Computed values

compound & space group & case & theory & result \\
\hline
HgAg2GeS2Te2 & C2 & ε_[010] = -3%, uniaxial & DFT (r2SCAN) & length of lattice vector a 13.56 Å; b lattice parameter 5.795 Å; lattice constant c 6.035 Å; density ρ 6.226 g/cm^3; mean nearest-neighbour (NN) spacing 2.459 Å; shortest Te nearest-neighbour distance 2.613 Å \\
ordered Sn0.25Ge0.125Si0.625 & Cmm2 & - & DFT (r2SCAN) & volume 24 Å³/atom \\